Simulation summary

- alpha-quartz SiO2 (space group P3221), Mg on Si's site, net spin 0 μB at charge 0 and 1 μB at charge -1: HSE06 + one-dimensional multiphonon theory (remark: it has rearranged away from the named sites; a lower electronic state was found; one vibration describes it poorly; near or past the s-wave limit, so it only shows fast capture; such values missed their lab check badly, and real capture can be far faster) direct MPE hole capture cross section at 300 K (initial charge -1) 1.1e-13 cm², direct MPE hole capture cross section at 150 K (initial charge -1) 1.6e-13 cm², direct MPE hole capture cross section at 450 K (initial charge -1) 1.1e-13 cm², direct multiphonon hole capture coefficient at 300 K for the defect in charge state -1 6.5e-07 cm³/s, apparent activation energy E$_σ$ for hole capture at charge -1, from the cross-section near 300 K -0.01 eV
- a-Al$_2$O$_3$ with a surface OH coverage of 7.2 per nm², reaction [C4H10O3Si]H* + MoO2Cl2 → [C4H10O3Si]MoO2Cl* + HCl at a full inhibitor layer of butyltrihydroxysilane (bound by Si(nBu)(OH)3 + OH* → SiC4H11O3* + H2O; 3.6 per nm²), less one molecule per cell,, 1.11 nm² cell: optB88-vdW//r2SCAN+rVV10 (remark: not checked against measurements; an unconfirmed saddle; one patch of a glass that a learned potential made; the reference layer relaxed to a lower form; the slab has a lower form) E$_{TS}$ − E(separated reactants) 0.03 eV, activation energy from the adsorbed state 1.12 eV